Experimentally, PbI2 (hexagonal, P-3m1) has a band gap of 2.32 eV (298 K). Within HSE06, 6H-PbI2 in P3m1 is found to have a calculated band gap of 2.94 eV.
BiMnPaO6 in No. 149 was studied in r2SCAN+U, where its me* equals 5.30 m₀.